Simulation summary

formula & space group & case & theory & remark & result \\
\hline
CsV$_3$O$_6$(SeO$_3$)$_2$ & #173 & evaluated at temperature T = 600 K & r2SCAN meta-GGA & - & frequency below which heat is carried (50%) 45 cm-1; frequency below which heat is carried (90%) 326 cm-1 \\
BaAlGeH & P3m1 & - & r2SCAN meta-GGA & - & nearest neighbours (Al–H) 1.72 Å; nearest neighbours (Al–Ge) 2.55 Å; nearest neighbours (Ba–H) 2.61 Å \\
Mg$_2$HgTe$_3$ & #9 & - & r2SCAN and r2SCAN+rVV10 & - & static dielectric constant 10.6 \\
CaY2SnO6 & R3 & - & r2SCAN meta-GGA & - & highest polar longitudinal frequency 642 cm-1 \\
Gd$_5$Y$_{11}$O$_{24}$ & #1 & - & r2SCAN and HSE06 & - & largest shear thickness coupling k2 0.0 %; largest clamped film e31f 0.01 C/m²; largest harvesting figure 0 GPa \\
MgTa3Ru4 & I4/mmm & - & PBEsol+SOC & - & root mean square Fermi speed 0.36 ×10⁶ m/s; coupling weighted logarithmic mean phonon energy 18 meV; coupling weighted root mean square phonon energy 19 meV; lambda times mean square phonon energy 150 meV²; phonon energy below which half of lambda lies 19 meV; highest phonon energy 42 meV \\
VOBr & Pmmn & - & r2SCAN+U+rVV10 & - & mean phonon frequency (V) 270 cm-1; mean phonon frequency (O) 446 cm-1; mean phonon frequency (Br) 122 cm-1 \\
A-type yttrium sesquioxide & - & holes & HSE06+SOC & - & highest power factor over relaxation time (with a coefficient of at least 100 microvolt per K, 300 K) 10 ×10¹⁰ W/(m K² s) \\
RbV(SO$_4$)$_2$ & #148 & evaluated at temperature T = 300 K & r2SCAN+U & - & cubic forces at classical thermal displacements percent of harmonic 14; four phonon percent of heat carrying phonons scattering 18; tunnelling percent of conductivity 12 \\
V$_2$SiO$_4$ & #227 & - & r2SCAN+U & - & net magnetic moment 0.00 μB per atom \\
yttrium barium cuprate & #47 & - & r2SCAN meta-GGA & may be too low, without LO-TO splitting & highest phonon frequency 578 cm-1 \\
Cd$_4$OF$_6$ & #137 & conduction electrons & r2SCAN+SOC & - & Seebeck coefficient at 600 K (doping 1e+18 per cm³) -456 μV/K; Seebeck coefficient at 600 K (doping 1e+19 per cm³) -262 μV/K; Seebeck coefficient at 600 K (doping 1e+20 per cm³) -98 μV/K \\
Na3As-type trirubidium antimonide & - & - & HSE06+SOC & - & undoped conductivity over relaxation time (600 K) 0.048 ×10¹⁸ per Ω m s; undoped conductivity over relaxation time (900 K) 0.51 ×10¹⁸ per Ω m s \\
Ba$_2$Bi$_2$O$_2$S$_3$ & #12 & - & r2SCAN+rVV10 & - & mean on site force constant (Ba) 96 N/m; mean on site force constant (Bi) 160 N/m; mean on site force constant (O) 144 N/m; mean on site force constant (S) 66 N/m \\
InGaS$_3$ & #169 & evaluated at temperature T = 300 K & r2SCAN meta-GGA & - & median free path (heat carriers) 120 nm; median speed (heat carriers) 2.0 km/s; median lifetime (heat carriers) 57 ps \\
Ga$_2$Al$_2$GeO$_8$ & #12 & evaluated at temperature T = 300 K & r2SCAN meta-GGA & - & lattice thermal conductivity 17 W/(m K); isotopically pure lattice thermal conductivity 17 W/(m K); lattice thermal conductivity in 100 nm grains 9.6 W/(m K); lattice thermal diffusivity 6.3 mm²/s; isochoric heat capacity 2.71 MJ/(m³ K); heat capacity weighted anharmonic linewidth percent of frequency 1.3 \\